r²SCAN predicts that Ba1 F6 Ti1 (Fm-3m) has a density of 2.785 g/cc, a mean distance to the closest neighbouring atom of 1.963 angstrom, a unit-cell edge length a of 8.936 angstrom and a ⟨dNN⟩ (Ti site, 6-fold coordination) of 1.872 angstrom.
r²SCAN predicts that Mn1 Na2 Sc1 Se4 (P2/m) has a density of 4.311 g/cc, a mean distance to the closest neighbouring atom of 2.722 angstrom, a unit-cell edge length a of 6.647 angstrom, a cell length b of 3.884 angstrom, a c-axis lattice parameter of 7.231 angstrom and a β (conventional cell) of 107.7 deg.
r²SCAN predicts that Cd4 S1 Se2 Te1 (Cmmm) has a density of 6.764 g/cc, a mean distance to the closest neighbouring atom of 2.819 angstrom, a unit-cell edge length a of 8.121 angstrom, a cell length b of 11.47 angstrom, a c-axis lattice parameter of 4.043 angstrom and a ⟨dNN⟩ (Cd site, 6-fold coordination) of 2.868 angstrom.
GGA-PBEsol predicts that Ag4 Cu1 Ru1 Sc4 (Cmmm) has a density of 7.442 g/cc, a mean distance to the closest neighbouring atom of 2.805 angstrom, a unit-cell edge length a of 4.720 angstrom, a cell length b of 15.54 angstrom, a c-axis lattice parameter of 4.720 angstrom and a mean nearest-neighbour (NN) distance of ruthenium for a coordination number of 8 of 2.802 angstrom.
r²SCAN gives Al1 Ga1 N1 P1 (P3m1) a density of 3.869 g/cc, a mean distance to the closest neighbouring atom of 2.044 angstrom, a unit-cell edge length a of 3.502 angstrom, a c-axis lattice parameter of 11.45 angstrom and a ⟨dNN⟩ (P site, 4-fold coordination) of 2.270 angstrom.
r²SCAN gives F4 K2 O2 W1 (C2/m) a density of 4.522 g/cc, a mean distance to the closest neighbouring atom of 2.083 angstrom, a unit-cell edge length a of 10.25 angstrom, a cell length b of 5.672 angstrom, a c-axis lattice parameter of 4.676 angstrom and a β (conventional cell) of 91.27 deg.
r²SCAN gives MgLaNO (P4/mmm) a density of 5.239 g/cc, a mean distance to the closest neighbouring atom of 2.336 angstrom, a unit-cell edge length a of 3.620 angstrom, a c-axis lattice parameter of 4.672 angstrom and a ⟨dNN⟩ (La site, 6-fold coordination) of 2.485 angstrom.
r²SCAN gives Al2 Se1 Y2 (R-3m) a density of 4.438 g/cc, a mean distance to the closest neighbouring atom of 2.765 angstrom, a unit-cell edge length a of 4.221 angstrom, a c-axis lattice parameter of 22.60 angstrom and a ⟨dNN⟩ (Al site, 3-fold coordination) of 2.465 angstrom.
Measurements on MgSe (rock salt, Fm-3m) find a density of 4.21 g/cm³. r²SCAN gives zinc-blende MgSe (F-43m) a density of 3.275 g/cc, a mean distance to the closest neighbouring atom of 2.572 angstrom, a unit-cell edge length a of 5.939 angstrom and a shortest interatomic distance involving Mg of 2.572 angstrom.
r²SCAN predicts that C1 Lu4 S2 (Cmmm) has a density of 8.972 g/cc, a mean distance to the closest neighbouring atom of 2.481 angstrom, a unit-cell edge length a of 7.448 angstrom, a cell length b of 10.52 angstrom, a c-axis lattice parameter of 3.666 angstrom and a d_avg (Lu site to first-shell neighbours) of 2.567 angstrom.
In experiments on Cu2CdSnS4 (tetragonal, I-42m), the density is 4.77 g/cm³ (X-ray density). GGA-PBEsol gives kesterite Cu2CdSnS4 a density of 4.880 g/cc, a mean distance to the closest neighbouring atom of 2.326 angstrom, a unit-cell edge length a of 5.475 angstrom, a c-axis lattice parameter of 11.04 angstrom and a ⟨dNN⟩ (Cd site, 4-fold coordination) of 2.517 angstrom.
HSE predicts that SrLu2S2H4 (I4/mmm) has a density of 6.377 g/cc, a mean distance to the closest neighbouring atom of 2.443 angstrom, a unit-cell edge length a of 3.739 angstrom, a c-axis lattice parameter of 18.84 angstrom and a ⟨dNN⟩ (Lu site, 4-fold coordination) of 2.346 angstrom.
r²SCAN predicts that Cd4 Hg1 Se5 (I-4) has a density of 5.987 g/cc, a mean distance to the closest neighbouring atom of 2.657 angstrom, a unit-cell edge length a of 9.714 angstrom, a c-axis lattice parameter of 6.144 angstrom and a ⟨dNN⟩ (Se site, 4-fold coordination) of 2.660 angstrom.
r²SCAN predicts that Au4 Ca3 Li4 Y1 (Cm) has a density of 6.570 g/cc, a mean distance to the closest neighbouring atom of 2.770 angstrom, a unit-cell edge length a of 8.910 angstrom, a cell length b of 7.555 angstrom, a c-axis lattice parameter of 8.883 angstrom and a β (conventional cell) of 120.0 deg.
r2SCAN+D3(BJ) predicts that SnHfSSe3 (P3m1) has a density of 6.294 g/cc, a mean distance to the closest neighbouring atom of 2.647 angstrom, a unit-cell edge length a of 3.747 angstrom, a c-axis lattice parameter of 12.29 angstrom and a ⟨dNN⟩ (Hf site, 6-fold coordination) of 2.667 angstrom.
r²SCAN gives Nb4VCN4 (P-6m2) a density of 7.726 g/cc, a mean distance to the closest neighbouring atom of 2.185 angstrom, a unit-cell edge length a of 2.938 angstrom, a c-axis lattice parameter of 14.11 angstrom and a ⟨dNN⟩ (V site, 6-fold coordination) of 2.131 angstrom.
r²SCAN predicts that Ag2GeTe2O (Cmc21) has a density of 5.899 g/cc, a mean distance to the closest neighbouring atom of 2.392 angstrom, a unit-cell edge length a of 15.53 angstrom, a cell length b of 8.330 angstrom, a c-axis lattice parameter of 4.870 angstrom and a ⟨dNN⟩ (O site, 4-fold coordination) of 2.264 angstrom.
GGA-PBEsol gives Cd6Se2TeS3 (P1) a density of 5.366 g/cc, a mean distance to the closest neighbouring atom of 2.563 angstrom, a unit-cell edge length a of 7.363 angstrom, a cell length b of 7.367 angstrom, a c-axis lattice parameter of 7.372 angstrom and a ⟨dNN⟩ (Cd site, 4-fold coordination) of 2.609 angstrom.
r²SCAN gives CdAlNO (Pmc21) a density of 5.517 g/cc, a mean distance to the closest neighbouring atom of 1.921 angstrom, a unit-cell edge length a of 3.216 angstrom, a cell length b of 6.008 angstrom, a c-axis lattice parameter of 5.277 angstrom and a ⟨dNN⟩ (Cd site, 4-fold coordination) of 2.260 angstrom.
r²SCAN gives Hf1 Si1 Ti1 (Ima2) a density of 8.260 g/cc, a mean distance to the closest neighbouring atom of 2.643 angstrom, a unit-cell edge length a of 5.054 angstrom, a cell length b of 6.375 angstrom, a c-axis lattice parameter of 6.350 angstrom and a shortest interatomic distance involving Ti of 2.685 angstrom.
r²SCAN predicts that Al8 Cu3 Ni1 (Pm-3m) has a density of 4.147 g/cc, a mean distance to the closest neighbouring atom of 2.443 angstrom, a unit-cell edge length a of 5.711 angstrom and a ⟨dNN⟩ (Cu site, 8-fold coordination) of 2.488 angstrom.
HSE06+D3 predicts that Cl4 Li1 Sc1 (P2/m) has a density of 2.287 g/cc, a mean distance to the closest neighbouring atom of 2.480 angstrom, a unit-cell edge length a of 6.292 angstrom, a cell length b of 3.691 angstrom, a c-axis lattice parameter of 6.387 angstrom and a β (conventional cell) of 108.6 deg.
HSE gives Mg1 Na2 S4 Sn1 (I-4) a density of 2.530 g/cc, a mean distance to the closest neighbouring atom of 2.501 angstrom, a unit-cell edge length a of 6.397 angstrom and a mean nearest-neighbour (NN) distance of sodium for a coordination number of 4 of 2.792 angstrom.
GGA-PBEsol predicts that Ir1 Mn1 Te1 (F-43m) has a density of 10.98 g/cc, a mean distance to the closest neighbouring atom of 2.640 angstrom, a unit-cell edge length a of 6.097 angstrom and a ⟨dNN⟩ (Ir site, 8-fold coordination) of 2.640 angstrom.